Simulation summary

| Formula | Symmetry | Case | Theory | Spin-up minus spin-down electron count in the atom's Voronoi cell [electrons] | s-orbital spin population in the atom's PAW sphere [electrons] | p contribution to the site's PAW-sphere spin magnetisation [electrons] | d-projected spin magnetization within the atom's PAW sphere [electrons] |
|---|---|---|---|---|---|---|---|
| diamond cubic Si | Fd-3m | Al_{Si}–Cr_{i} pair, charge 0, spin 5/2, about C3v symmetry, nucleus: Si with 4 Si at 2.32 to 2.41 Å and 1 Cr at 2.50 Å, 2.5 Å from the atom with the most spin, mean of 3 alike | DFT-HSE06 | 0.083 | -0.005 | 0.013 | 0.009 |